DFT results

Compound & Symmetry & Case & Theory & Result \\
\hline
MgZn4O5 & R3m & (0001) biaxial strain, ε∥ = +4.5%, ε⊥ = 0 & DFT-LDA & hole mass (harmonic mean over directions) 0.409 m_e \\
LiMg7 & P-6m2 & - & r2SCAN meta-GGA & density of states within about 0.2 eV of the Fermi level 0.345 states/eV per atom \\
FeCo2Pd & P4mm & (110) plane strained biaxially by +1.2% & PET-OMat-S (machine-learned potential) & volume 12 Å³/atom \\
AuSn2 & Fm-3m & - & MACE-MPA-0 (machine-learned potential) & bulk modulus 68 GPa \\